Formula & Space group & Case & Method & Result \\
\hline
EuB2OF6 & No. 1 & - & r2SCAN+U, with Eu²⁺ and U = 5 eV & r2SCAN+U bandgap with 4f electrons treated as valence 5.13 eV \\
MgNiP & I41md & - & r2SCAN & E_f -0.60 eV atom⁻¹ \\
Zn2GeS4 & No. 121 & - & PBE & atomic volume 22.0 Å³ per atom \\
CaKI3 & No. 63 & - & HSE06 & calculated smallest valence-to-conduction band separation at the same k-point 4.75 eV \\
SrAg3Cs4F12 & No. 204 & - & PBE & atomic volume 19.9 Å³ per atom \\
SnLu2Tl2S5 & No. 160 & ion: Tl, by: vacancy & the learned potential PET-MAD (on structures that it relaxed and DFT didn't) & Tl vacancy migration barrier from a machine-learned potential 0.65 eV \\
Cs2SF6 & No. 160 & no spin & r2SCAN & crystal density 3.72 g/cm³; crystal binding energy relative to isolated atoms 3.31 eV atom⁻¹ \\
Ta2MgC3 & No. 71 & - & r2SCAN & E_f -0.35 eV atom⁻¹ \\
Ni2Fe6C & No. 225 & - & r2SCAN & calculated bandgap 0.00 eV \\
InPt2ScLu & No. 127 & - & r2SCAN & crystal density 12.09 g/cm³; energy above the lowest-energy combination of other phases 19 meV atom⁻¹; crystal binding energy relative to isolated atoms 5.58 eV atom⁻¹; density of states at the Fermi level 0.55 per eV per atom \\
Cs2GeI3Cl3 & No. 160 & - & HSE06 & net spin moment 0.00 μB per atom \\
Co3GdB2 & No. 191 & - & r2SCAN & G-modulus 136.7 GPa; E-modulus 337 GPa \\